DFT results

Within DFT (r2SCAN), an O atom (bonded to 1 In, 1 Ga and 1 Zn at 1.83 to 2.10 Å) in a-InGaZnO4 (cooling rate 270 K/ps) (no defects, quench #1) (remark: such values missed their lab check; a learned potential made the glass; the sign means little, as η is near 1) is found to have a quadrupole coupling C_Q of ¹⁷O of -2.39 MHz and a field-gradient asymmetry η of 0.93.